First-principles data

Crystal & Symmetry & Case & Functional & Electron affinity [eV] \\
\hline
(100)-oriented orthorhombic PtGeSe surface & Pca2$_{1}$, No. 29 & slab thickness = 9.0 Å & GGA-PBEsol & 4.74 \\